First-principles data

When CoCaOS [Cmcm, no. 63] is calculated with PBE, the average volume per atom is 15.5 Å³/atom.

When TiZrN2O [Cc, no. 9] is calculated with PBE, the hole effective mass (harmonic mean over directions) is 1.484 m0.

We ran RPBE on Sn2SrCaO6 [P4/mmm, no. 123] (at a pressure of 8 GPa) (remark: doubtful) and found that its hole effective mass (harmonic mean over directions) is 1.014 m0.

We ran PBEsol on InTlSb2 [P4/mmm, no. 123] (at the lattice parameters of TlInBi2) and found that its mean NN distance is 3.143 Å and its average distance from the Sb site to its 14 nearest neighbors is 3.604 Å.

We ran r²SCAN+rVV10 on W4SeTe7 [P3m1, no. 156] (-2% (0001) biaxial strain) and found that its computed E_gap is 0.68 eV.

When SnSiO4 [F-43m] (on the lattice of TiSiO4) is calculated with PBE, the Hill-averaged shear modulus GH is 11.45 GPa, the E_VRH is 33.41 GPa, the elastic stiffness coefficient c11 is 140.9 GPa, the elastic stiffness coefficient c12 is 134.7 GPa and the elastic stiffness coefficient c44 is 25.16 GPa.

When CoAl [Pm-3m] (on the lattice of RuAl) is calculated with r2SCAN, the N(E) within ~0.2 eV of EF is 0.566 states/eV per atom, the ⟨vF⟩ is 4.180 10⁵ m/s, the spin polarisation near the Fermi level is 29.92 %, the Hill-averaged shear modulus GH is 55.50 GPa, the E_VRH is 129.4 GPa and the elastic stiffness coefficient c11 is 98.15 GPa. Measurements on unstrained CoAl (Pm-3m) find a Young's modulus of 300 GPa.

When K4CuP2 [R-3m] is calculated with PBEsol, the magnetic moment is 0.14 Bohr magnetons per atom.